Q: What does the study of a defect (r²SCAN+rVV10, against HSE06's band edges) give for the As(Te) defect in Cd2SeTe (P-4m2)?
A: The mid-gap defect formation energy in the most favourable chemical-potential limit is 0.66 eV.

Q: What does PBEsol give for Sb4V3 (C2/m)?
A: The computed band gap is 0.00 eV.